Calculated properties

According to r²SCAN, NaDyPd6O8 in Pm-3 has a density of states at the Fermi level of 0.14 per eV per atom.

According to r²SCAN, B2Fe5Hf2W in #127 has a net magnetization of 0.0 μB per atom.